Computed values

LDA + Kubo-Greenwood on PBEsol geometries run on cubic Cu [No. 225], random substitution of copper by cobalt, c = 2.9/100 per lattice site, FM starting guess, static ions, averaged over current directions (remark: functionals differ widely on it; a cell was relaxed with other moments than it ended with) finished: residual electrical resistivity of the up-spin subband alone (initial moments taken as spin up) = 5.9 μΩ cm, residual electrical resistivity of the down-spin subband alone (initial moments taken as spin up) = 42 μΩ cm
LDA + Kubo-Greenwood on PBEsol geometries run on Ti5Si3 [P63/mcm], randomly placed Si vacancies, 6.2 per 100 lattice sites, or 17% of the Si sites, begun with parallel moments, atoms at rest, averaged over directions (remark: may be somewhat high, as the method gives the perfect crystal a resistivity too; the host has few or slow carriers, so it may be off severalfold; relaxed without spin) finished: residual electrical resistivity of the up-spin subband alone (initial moments taken as spin up) = 280 μΩ cm, residual electrical resistivity of the down-spin subband alone (initial moments taken as spin up) = 280 μΩ cm